Computed values

compound & symmetry & theory & result \\
\hline
Ba2PdTiO6 & Fm-3m & r²SCAN & Ba 5p electron count per atom (filled states) 5.9; occupied Ba 5p band centre relative to the VBM -10.09 eV; Pd 4d electron count per atom (filled states) 7.9; occupied Pd 4d band centre relative to the VBM -3.95 eV; Ti 3d electron count per atom (filled states) 2.1; occupied Ti 3d band centre relative to the VBM -3.16 eV \\
La6Ge3Se14 & No. 143 & r2SCAN+rVV10 & La 5d electron count per atom (filled states) 1.7; La 4f electron count per atom (filled states) 0.2; occupied La 4f band centre relative to the VBM -1.76 eV; Ge 4s electron count per atom (filled states) 1.5; occupied Ge 4s band centre relative to the VBM -8.49 eV; Ge 4p electron count per atom (filled states) 2.1 \\
ZnV4(PO4)6 & P-1 & r2SCAN+U & Zn 3d electron count per atom (filled states) 9.9; occupied Zn 3d band centre relative to the VBM -4.25 eV; V 3d electron count per atom (filled states) 2.9; occupied V 3d band centre relative to the VBM -3.61 eV; P 3p electron count per atom (filled states) 1.0; occupied P 3p band centre relative to the VBM -6.06 eV \\
LaIrZn2 & No. 160 & r²SCAN & La 5d electron count per atom (filled states) 2.4; La 5d-band center vs. EF (occupied states) -2.45 eV; La 4f electron count per atom (filled states) 0.2; La 4f-band center vs. EF (occupied states) -1.71 eV; Ir 5d electron count per atom (filled states) 8.4; Ir 5d-band center vs. EF (occupied states) -2.44 eV \\
La8ZnSi2 & No. 12 & r²SCAN & Si 3p electron count per atom (filled states) 2.8; Si 3p-band center vs. EF (occupied states) -2.08 eV \\
La4ZrZn5 & P4/mmm & r²SCAN & Zn 3d electron count per atom (filled states) 9.9; Zn 3d-band center vs. EF (occupied states) -7.23 eV \\
Sc4Ni2CuGa & No. 166 & r²SCAN & Ga 4s electron count per atom (filled states) 1.3; Ga 4s-band center vs. EF (occupied states) -6.80 eV; Ga 4p electron count per atom (filled states) 2.8; Ga 4p-band center vs. EF (occupied states) -2.43 eV \\
Li4CuTeO6 & No. 5 & r2SCAN+U & O 2p electron count per atom (filled states) 5.2; occupied O 2p band centre relative to the VBM -2.71 eV \\
BaSr3Bi2O & I4mm & r2SCAN+rVV10 & Ba 5p electron count per atom (filled states) 6.0; occupied Ba 5p band centre relative to the VBM -13.55 eV; Bi 6s electron count per atom (filled states) 1.8; occupied Bi 6s band centre relative to the VBM -9.67 eV; Bi 6p electron count per atom (filled states) 4.9; occupied Bi 6p band centre relative to the VBM -1.14 eV \\
LaCoRhSn2 & No. 129 & r²SCAN & Rh 4d electron count per atom (filled states) 8.4; Rh 4d-band center vs. EF (occupied states) -2.48 eV; Sn 5s electron count per atom (filled states) 1.4; Sn 5s-band center vs. EF (occupied states) -7.75 eV; Sn 5p electron count per atom (filled states) 2.7; Sn 5p-band center vs. EF (occupied states) -2.96 eV \\
Y5O4(SeO3)2Br3 & No. 12 & r²SCAN & Y 4d electron count per atom (filled states) 1.2; occupied Y 4d band centre relative to the VBM -2.55 eV; Se 4p electron count per atom (filled states) 2.1; occupied Se 4p band centre relative to the VBM -5.46 eV; Br 4p electron count per atom (filled states) 5.5; occupied Br 4p band centre relative to the VBM -0.94 eV \\
La2Pt4GaSn3 & No. 115 & r²SCAN & La 5d electron count per atom (filled states) 2.1; La 5d-band center vs. EF (occupied states) -2.45 eV; La 4f electron count per atom (filled states) 0.2; La 4f-band center vs. EF (occupied states) -1.92 eV; Pt 5d electron count per atom (filled states) 9.0; Pt 5d-band center vs. EF (occupied states) -3.50 eV \\
Sr6Ca2Co3Fe5O24 & No. 3 & r2SCAN+U & Co 3d electron count per atom (filled states) 6.8; Co 3d-band center vs. EF (occupied states) -5.11 eV; Fe 3d electron count per atom (filled states) 5.6; Fe 3d-band center vs. EF (occupied states) -5.97 eV; O 2p electron count per atom (filled states) 5.1; O 2p-band center vs. EF (occupied states) -2.68 eV \\
PbHgF6 & R-3 & r²SCAN & F 2p electron count per atom (filled states) 5.6; occupied F 2p band centre relative to the VBM -2.06 eV \\
Y2HfRh5B2 & No. 127 & r²SCAN & Y 4d electron count per atom (filled states) 2.0; Y 4d-band center vs. EF (occupied states) -3.18 eV; Hf 5d electron count per atom (filled states) 2.8; Hf 5d-band center vs. EF (occupied states) -2.88 eV; Rh 4d electron count per atom (filled states) 8.2; Rh 4d-band center vs. EF (occupied states) -3.21 eV \\
La8CO4N3 & No. 166 & r²SCAN & La 5d electron count per atom (filled states) 1.5; La 5d-band center vs. EF (occupied states) -2.84 eV; La 4f electron count per atom (filled states) 0.2; La 4f-band center vs. EF (occupied states) -2.74 eV; C 2p electron count per atom (filled states) 3.1; C 2p-band center vs. EF (occupied states) -1.45 eV \\